Computed values

| formula | space group | system | method | remark | result | measured |
|---|---|---|---|---|---|---|
| SnAuCu | No. 139 | (100) face, 8.2 Å thick film | r2SCAN+SOC | - | surface energy 0.89 J m-2 | - |
| ZnO | Pbca | (100) surface, 8.2 Å film | HSEsol | - | theoretical lowest direct band-gap energy E_dir 2.838 eV | bulk ZnO (P63mc): band gap 3.2 eV (300 K) |
| Pd2MgCaSi2 | No. 164 | Pt_Pd center, 1 in every 18 substituted | HSE | - | substitution energy -0.55 eV | - |
| WMo3O8F8 | No. 44 | - | rev-vdW-DF2 | doubtful | electron effective mass 0.88 m0 | - |
| RbMnP | P4/nmm | (100) surface, 13.4 Å film | HSE | doubtful | work function 2.59 eV | - |
| CoTi4 | No. 87 | - | PBEsol+DMFT | - | largest screened d-shell local moment in the paramagnetic phase 0.208 Bohr magnetons; largest instantaneous d-shell moment m_inst 1.669 Bohr magnetons; effective mass enhancement 1.242 | - |
| LaO2 | No. 71 | Zr_La center, 1 in every 10 substituted | GGA-PBEsol | - | theoretical energy separation between the highest filled and lowest empty states 0.755 eV | - |
| Hf2ZrNi4As4 | I-42m | - | r²SCAN | - | average volume per atom 17.2 A^3/atom | - |
| Na2AgP | Cmcm | K substituting for Na, 1 in 16 | DD-r2SCANH | - | theoretical widest band gap in the vicinity of the Fermi level 1.489 eV; theoretical energy separation between the highest filled and lowest empty states 1.489 eV | - |
| TlMoOI4 | No. 5 | atomically thin sheet, 2-layer | rVV10 | not the ground state | cleavage energy 0.36 J m-2 | - |
| Cd2Ba | No. 74 | (110) face, 6.6 Å thick film | r²SCAN | - | work function 2.82 eV | - |
| Mo2V | No. 139 | neutral C_i center, 27-atom supercell | r²SCAN | - | largest displacement of a host atom 0.338 Å | - |